In3AsSb2(010) surface [Imm2], t_film = 20.7 Å by PBE+D3 → surface energy γ 0.51 J/m2
CuPt-ordered In0.5Ga0.5As(11-20) surface [R3m], t_film = 12.5 Å by DFT-r2SCAN → electron affinity (EA) 4.05 eV
InGa5As2Sb4 [P3m1], neutral Ga vacancy (site 4 of 5), 36-atom simulation cell, with respect to the elemental phases by DFT-r2SCAN (remark: doubtful) → ΔEf 2.45 eV
MnAs(100) surface [Pnma], t_film = 10.8 Å by DFT-PBEsol → electron work function 4.85 eV